{"formula": "Cu3LaAs2", "sg": "#164", "xc": "r2SCAN", "reflectivity at 589 nm [%]": 48.98, "real refractive index (589 nm)": 3.832, "optical extinction coefficient at a wavelength of 589 nm": 2.588, "real refractive index (193 nm)": 1.823, "optical extinction coefficient at a wavelength of 193 nm": 1.986}
{"formula": "PdPt2AgO6", "sg": "Cmmm", "case": "+1.6% biaxial strain in the (001) plane", "xc": "PBEsol", "reflectivity at 589 nm [%]": 42.53, "real refractive index (589 nm)": 3.779, "optical extinction coefficient at a wavelength of 589 nm": 1.862, "real refractive index (193 nm)": 1.589, "optical extinction coefficient at a wavelength of 193 nm": 1.448}
{"formula": "NiPtAl2", "sg": "#123", "case": "at the lattice parameters of RhPtAl2", "xc": "vdW-DF2", "reflectivity at 589 nm [%]": 49.39, "real refractive index (589 nm)": 2.437, "optical extinction coefficient at a wavelength of 589 nm": 2.729, "real refractive index (193 nm)": 1.607, "optical extinction coefficient at a wavelength of 193 nm": 2.167}
{"formula": "Sr2VPtO6", "sg": "Fm-3m", "xc": "EV93", "reflectivity at 589 nm [%]": 43.90, "real refractive index (589 nm)": 2.618, "optical extinction coefficient at a wavelength of 589 nm": 2.362, "real refractive index (193 nm)": 1.591, "optical extinction coefficient at a wavelength of 193 nm": 0.887}
{"formula": "CrRhNi2", "sg": "#22", "case": "+1.2% equibiaxial strain in (001)", "xc": "r2SCAN", "remark": "doubtful", "reflectivity at 589 nm [%]": 63.76, "real refractive index (589 nm)": 2.942, "optical extinction coefficient at a wavelength of 589 nm": 4.115, "real refractive index (193 nm)": 0.848, "optical extinction coefficient at a wavelength of 193 nm": 2.132}
{"formula": "Rh3Sn4", "sg": "#166", "xc": "PBEsol", "reflectivity at 589 nm [%]": 57.01, "real refractive index (589 nm)": 2.387, "optical extinction coefficient at a wavelength of 589 nm": 3.277, "real refractive index (193 nm)": 1.353, "optical extinction coefficient at a wavelength of 193 nm": 2.472}
{"formula": "Zr3Ir2PdGaAl2", "sg": "#38", "case": "at the lattice parameters of Ti3Ir2PdGaAl2", "xc": "MS-PBEl", "reflectivity at 589 nm [%]": 53.82, "real refractive index (589 nm)": 3.839, "optical extinction coefficient at a wavelength of 589 nm": 3.136, "real refractive index (193 nm)": 2.065, "optical extinction coefficient at a wavelength of 193 nm": 2.612}
{"formula": "Co2N", "sg": "#136", "xc": "PBEsol", "reflectivity at 589 nm [%]": 61.58, "real refractive index (589 nm)": 3.630}